Simulation summary

compound  symmetry  case  theory  remark  result
InAlSe3  #160  -  rev-vdW-DF2  -  volume 26 Å^3/atom
CdZn5Se3S3  #146  superlattice with 1/1 periodicity  PET-OMAD-S (machine-learned potential)  -  second-order elastic constant C44 23.41 GPa; highest zone-center phonon frequency of the computed cell 294.1 cm^-1; ν (Hill average) 0.317; longitudinal sound velocity v_l (polycrystalline) 4.538 km s⁻¹; S-wave velocity of the polycrystalline material 2.350 km s⁻¹; Debye temperature Θ_D from the average sound velocity 281.1 K
Cs2PdSb2  #63  -  DFT-r2SCAN  -  E_f -0.6 eV/atom
NbPt2  #71  -  DFT-PBEsol  -  D(E) averaged from about 0.4 eV below to about 0.4 eV above E_F 0.551 states/eV per atom
LaLuO3 (lanthanum lutetium oxide)  #13  superlattice with 2/2 periodicity  DFT-PBEsol  -  volume 14 Å^3/atom
Sr2CaMgPb2  #26  superlattice with 1/1 periodicity  DFT-r2SCAN  doubtful: the gap is so narrow that the bands may be inverted  hole effective mass (harmonic mean over directions) 0.179 mₑ
LaNb2Si2C  #123  -  WC  -  D(E) averaged from about 0.4 eV below to about 0.4 eV above E_F 0.562 states/eV per atom
HfPdNiZn  #216  -  DFT-r2SCAN  -  volume 15 Å^3/atom